First-principles data

According to r²SCAN+D3(BJ)-ATM+SOC, InGaSe2I2 in P1 (remark: doubtful: it includes the strain energy of another functional's geometry) has an energy relative to the composition-weighted average of GaSeI and InSeI in their C2/m forms of 11.34 meV/atom.